DFT results

compound; symmetry; theory; result
LiNiCuZnSb2; I212121; r2SCAN; "density 6.92 g/cm³; energy above competing phases 43 meV/atom; cohesive energy 3.05 eV/atom; states at Fermi level 0.39 per eV per atom"
rhombohedral RbBiO3; R-3, no. 148; HSE06; volume 18.3 Å³ per atom
trigonal ScMg2; P-3m1, no. 164; r2SCAN; bulk modulus 43 GPa
monoclinic Hf7SnO15; P21, no. 4; r2SCAN; "density 9.59 g/cm³; energy above competing phases 45 meV/atom; cohesive energy 7.48 eV/atom"